Relaxed structures from a DFT study of an O vacancy near the interface of amorphous Y2O3 on amorphous SiO2

They can include metastable forms and reference structures, such as a clean host or a free molecule. Learned potentials proposed many of the starting structures, and made any amorphous part.

A periodic cell (O259Si70Y80), relaxed in HSE06:
409
Lattice="11 11 0 -11 11 0 0 0 24.2653" pbc="T T T"
Y -9.793 11.956 0.013
Y 1.199 11.957 0.026
Si 1.215 5.855 0.181
Si 1.232 16.893 0.155
Y -1.983 6.673 0.426
Y -1.954 17.701 0.44
O -0.26 5.282 0.545
Y -3.711 9.635 0.494
Y 7.29 9.654 0.483
O -0.232 16.297 0.53
O -0.598 2.283 0.551
O -4.065 7.535 0.637
O 6.952 7.555 0.638
Si -6.731 11.891 0.633
Si 4.261 11.901 0.615
O -0.606 13.284 0.558
O 1.295 7.4 0.695
O 1.294 18.433 0.686
O -2.302 11.267 1.022
O 5.678 11.303 1.04
O 8.711 11.268 1.018
O 2.381 16.163 1.036
O 2.341 5.114 1.077
O -5.332 11.265 1.07
Y -5.884 6.667 1.16
Y 5.139 6.683 1.168
O -5.486 15.575 1.233
O 5.509 15.562 1.221
O -1.871 8.567 1.452
O -1.865 19.588 1.465
O -7.173 8.364 1.705
O 3.824 8.36 1.715
O -7.718 12.582 1.749
O 3.269 12.586 1.732
O -3.063 14.074 1.697
O 7.928 14.059 1.694
O -10.213 11.08 1.91
O 0.775 11.082 1.921
Y -7.247 14.735 2.113
Y 3.745 14.738 2.1
Y -0.944 3.957 2.29
O -2.398 5.823 2.343
Y -0.931 14.979 2.29
O -2.381 16.846 2.351
O -4.163 9.639 2.622
O 6.815 9.653 2.604
Y -3.873 12.089 2.651
Y 7.124 12.084 2.657
Y 2.075 7.055 2.825
Y -0.867 9.981 2.782
Y 2.074 18.068 2.817
Y -0.857 20.994 2.789
O -5.441 13.679 3.115
O 5.54 13.672 3.116
Y -4.079 4.417 3.213
Y -3.371 7.722 3.152
Y 7.633 7.748 3.154
Y -4.071 15.433 3.212
O -5.123 6.436 3.285
O 5.885 6.454 3.293
Y -9.141 12.075 3.476
Y 1.855 12.085 3.475
O 0.454 2.84 3.569
Y -6.216 9.432 3.648
O 0.456 13.849 3.565
O 3.309 5.197 3.664
O 0.72 8.612 3.712
Y 4.792 9.431 3.666
O 3.304 16.196 3.653
O 0.725 19.615 3.725
O 0.512 5.733 3.799
O 0.51 16.733 3.784
O -2.138 11.512 3.952
O 8.866 11.515 3.952
O -2.216 3.796 4.357
O -7.715 10.735 4.442
O 3.291 10.748 4.432
O -2.199 14.824 4.357
O -7.637 7.918 4.469
O 3.36 7.921 4.476
O -1.974 8.761 4.451
O -4.96 11.362 4.479
O 6.051 11.364 4.496
O -1.968 19.777 4.454
O -8.048 13.544 4.872
O 2.941 13.546 4.886
Y 1.667 4.338 5.036
Y -0.564 7.197 4.963
Y 1.67 15.348 5.038
Y -0.568 18.196 4.954
Y -1.041 2.042 5.113
Y -1.047 13.049 5.107
Y 4.561 6.193 5.18
O -4.705 8.396 5.225
O 6.307 8.416 5.229
Y -5.915 13.19 5.186
Y 5.07 13.183 5.19
Y 4.568 17.195 5.171
O -10.351 11.358 5.289
O 0.642 11.367 5.279
Y -9.058 9.347 5.438
Y 1.934 9.361 5.415
Y -3.417 10.248 5.383
Y 7.6 10.265 5.413
O -4.993 15.313 5.376
O 6.004 15.302 5.387
O -1.828 6.221 6.394
O -1.867 17.282 6.402
O 0.484 3.001 6.544
Y -3.059 4.434 6.533
O 2.941 5.462 6.511
O 0.475 14.014 6.538
Y -3.052 15.46 6.515
O 2.96 16.457 6.512
O 0.675 7.882 6.613
O -2.748 13.144 6.578
O 8.287 13.122 6.605
O 0.692 18.823 6.609
Y -8.88 12.438 6.749
Y 2.105 12.437 6.756
O -6.69 12.516 7.176
O 4.299 12.49 7.183
O -6.828 8.192 7.389
O 4.186 8.172 7.379
O -4.366 10.438 7.439
Y -4.633 8.002 7.462
Y 6.37 7.972 7.453
O -8.856 10.378 7.525
O 2.14 10.369 7.496
O 6.642 10.45 7.455
O -4.298 5.904 7.948
O -4.345 16.859 7.938
Y 2.327 7.021 7.955
Y 2.343 18.011 7.967
Y 0.045 9.96 8.333
Y -1.04 6.713 8.366
O -2.025 8.867 8.379
Y -6.669 10.273 8.418
Y 4.345 10.278 8.371
Y -3.346 12.185 8.393
Y 7.64 12.204 8.429
Y -1.006 17.748 8.355
O -1.984 19.902 8.385
Y 0.057 21.014 8.387
Y -0.088 3.241 8.636
O -1.925 4.483 8.602
Y -0.095 14.246 8.631
O -1.931 15.486 8.575
O 0.834 5.326 8.716
O 0.841 16.333 8.721
O 2.109 2.185 8.932
O -1.102 12.128 8.916
O 2.105 13.164 8.935
Y -6.713 13.869 8.858
Y 4.298 13.859 8.866
O -1.108 1.141 8.972
O 0.581 8.103 9.178
O 6.505 13.968 9.216
O 0.61 19.14 9.184
O -4.49 13.901 9.325
O -5.134 8.724 9.518
O 5.892 8.729 9.49
Y -3.743 4.954 9.807
Y -3.738 15.941 9.803
O -6.393 12.064 9.921
O 4.636 12.071 9.956
O 2.783 6.972 10.254
Y -3.162 9.074 10.291
Y 7.853 9.088 10.271
O 3.243 9.706 10.253
O 0.701 10.613 10.345
O -2.373 17.865 10.318
O 2.792 17.983 10.274
O -2.37 6.86 10.35
O -7.747 9.72 10.359
O -10.282 10.656 10.398
O -3.263 11.24 10.462
O 7.721 11.249 10.507
O 3.604 15.141 10.611
O 3.602 4.111 10.653
Y 1.638 5.201 10.682
Y 1.639 16.204 10.69
Y 2.546 11.757 10.823
O 0.166 3.415 10.939
Y -8.432 11.8 10.871
O 0.156 14.42 10.917
O 5.519 5.926 11.031
O -5.464 5.911 11.101
Y -6.404 8.013 11.147
Y 4.596 8.008 11.077
Y 1.352 8.596 11.081
Y -1.107 11.733 11.084
Y 9.891 11.767 11.126
Y 1.365 19.609 11.107
O 0.007 6.502 11.508
Y -4.835 12.562 11.497
O 0 17.507 11.476
O -1.276 9.473 11.611
Y 6.108 12.472 11.619
O -1.26 20.482 11.594
Si 4.677 4.726 11.736
Si -1.578 6.393 11.7
Si 4.655 15.705 11.743
Si -1.583 17.394 11.667
O -2.246 15.904 11.846
O -2.244 4.9 11.88
O -2.698 13.304 12.044
O 8.266 13.297 12.077
O -5.314 14.57 12.143
O 5.6 14.495 12.155
O 0.926 1.512 12.429
O 6.477 8.939 12.371
O -4.554 9.025 12.382
O 0.838 12.452 12.367
Si 0.502 3.045 12.493
Si 0.473 13.999 12.459
O 4.055 11.734 12.582
O -6.847 11.922 12.572
O 3.132 8.495 12.713
O -7.91 8.373 12.81
Si -2.285 3.594 12.893
O 3.751 5.448 12.944
Si -2.282 14.605 12.871
O 1.639 15.05 12.934
O 3.701 16.413 12.94
O -2.023 18.335 12.933
O 1.597 4.188 12.956
O -2.02 7.34 12.96
Si -1.442 8.859 13.089
Si -1.428 19.846 13.059
O -0.784 3.315 13.432
O -0.781 14.339 13.418
O 0.061 8.777 13.701
O 0.083 19.721 13.658
Si 6.926 9.606 13.768
Si -4.097 9.689 13.781
O 8.554 9.824 13.848
Si 2.423 5.29 13.856
O -2.46 9.835 13.871
O 6.146 11.073 13.858
O -4.74 11.23 13.854
Si 2.382 16.184 13.852
O 1.509 6.622 14.033
Si 4.454 11.058 13.981
Si -6.392 11.458 14.023
O 1.35 17.437 14.012
O -3.181 4.031 14.139
O -3.18 15.066 14.108
Si 3.581 8.875 14.21
Si -7.529 8.595 14.347
O -6.885 10.037 14.557
Si 0.997 7.982 14.775
Si 0.858 18.797 14.767
O 4.43 7.645 14.912
O -6.544 7.446 14.951
O -4.417 8.858 15.137
O 2.224 8.957 15.122
O -4.193 6.244 15.207
O 6.641 8.829 15.161
O 3.932 11.95 15.227
O -6.859 12.496 15.167
O -4.318 17.217 15.204
O 2.145 19.587 15.276
O 2.666 4.788 15.357
O 2.654 15.718 15.359
Si -3.671 4.753 15.477
Si -3.686 15.762 15.454
Si -5.093 7.493 15.673
Si 5.855 7.513 15.674
O 0.072 4.238 15.974
O -4.857 14.835 16.04
O 6.099 14.886 16.041
O 0.064 15.201 15.976
O -0.097 18.638 16.042
O 0.184 7.714 16.128
O 1.922 13.446 16.243
O 1.97 2.557 16.376
Si 1.635 4.121 16.409
Si 1.623 15.013 16.389
O -2.442 4.777 16.542
Si 3.223 12.552 16.533
Si -7.66 12.739 16.546
O -2.435 15.844 16.493
O -1.608 2.29 16.852
Si -1.182 3.846 16.929
O -1.683 13.33 16.857
Si -1.214 14.873 16.919
O 6.875 12.627 17.229
O -5.211 7.459 17.306
O 5.704 7.481 17.304
O -8.157 11.407 17.301
O 4.317 13.484 17.259
Si 5.858 13.908 17.288
O -4.157 12.636 17.365
O -6.662 13.63 17.449
Si -5.1 13.974 17.365
O 2.64 11.419 17.52
Si -0.281 7.969 17.647
O -1.787 8.54 17.629
Si -0.386 18.912 17.607
O -1.914 19.418 17.701
O 1.755 4.845 17.856
Si 8.376 12.534 17.863
Si -2.626 12.566 17.931
O 1.766 15.668 17.869
O -6.771 9.378 17.956
O 4.179 9.431 17.965
O -4.134 9.665 18.078
O 6.807 9.676 18.092
O 8.942 11.047 18.098
O -2.031 11.097 18.166
O -0.225 6.575 18.413
Si -5.384 8.687 18.357
Si 5.552 8.705 18.366
O -0.121 17.539 18.358
O 0.507 19.994 18.415
O -0.677 4.083 18.459
O 0.635 8.985 18.509
Si -2.593 9.63 18.497
Si 8.35 9.608 18.499
O -0.72 15.098 18.454
Si -7.55 10.643 18.573
Si 3.419 10.655 18.689
O 6.195 14.719 18.65
O -4.664 14.854 18.655
Si 0.459 5.177 18.797
Si 0.485 16.12 18.783
O -6.534 11.67 19.285
O 4.49 11.696 19.302
O 8.304 13.293 19.296
O -2.643 13.328 19.362
O -8.591 10.114 19.684
O 2.495 10.081 19.877
Si -3.856 14.237 19.921
Si 7.098 14.192 19.891
Si 1.089 20.221 19.916
O -5.383 8.46 19.964
O 5.554 8.474 19.974
Si 1.146 9.208 20.031
O -2.468 9.241 20.072
O 8.482 9.293 20.088
O 0.883 5.227 20.337
O 0.902 16.212 20.325
O -3.329 4.418 20.745
Si -6.006 12.147 20.726
O -4.881 13.299 20.729
O 1.33 18.815 20.703
O 1.347 7.802 20.82
Si 4.98 12.157 20.765
O 6.149 13.266 20.804
O -3.3 15.416 20.843
O 0.066 21.087 20.832
O 0.082 10.085 20.882
O 3.274 17.093 21.032
O 3.273 6.041 21.063
Si 1.687 17.307 21.225
Si 1.69 6.27 21.273
O -2.629 6.891 21.332
O -5.32 10.843 21.347
O -2.638 17.918 21.33
Si -5.512 9.231 21.415
Si 5.452 9.215 21.445
O 5.593 10.832 21.414
Si -2.684 8.495 21.468
Si 8.301 8.522 21.474
O -7.246 12.772 21.536
O 3.723 12.815 21.52
O -5.145 6.107 21.638
O 5.856 6.12 21.67
Si -3.601 5.647 21.756
Si -3.594 16.679 21.798
Si 4.365 5.792 22.233
O -6.789 8.867 22.219
O -4.073 8.904 22.217
O 6.911 8.915 22.225
Si 4.359 16.82 22.202
O 4.209 8.797 22.272
Si -0.298 21.047 22.417
Si -0.31 10.034 22.458
O -6.579 15.175 22.517
O 4.366 15.209 22.509
O -1.549 8.934 22.571
O -1.549 19.959 22.56
O 1.294 5.977 22.799
Si -7.343 13.767 22.812
Si 3.619 13.797 22.806
O 1.3 17.057 22.767
O 10.202 11.469 23.039
O -0.817 11.462 23.056
O -3.238 5.221 23.265
O 0.987 9.776 23.327
O -2.976 12.906 23.339
O 8.033 12.892 23.328
O -3.226 16.274 23.311
O 1.008 20.783 23.271
O 2.226 2.73 23.444
O 2.192 13.742 23.447
O 4.022 17.636 23.528
O 4.001 6.579 23.567
Y -8.125 8.738 23.927
O -6.25 13.186 23.947
O 4.721 13.205 23.927
Y 2.86 8.725 23.959
O -7.712 10.913 24.116
O 3.285 10.911 24.108
Y -4.197 14.43 24.129
Y 6.794 14.4 24.123
Si 9.259 12.35 24.169
Si -1.752 12.354 24.179
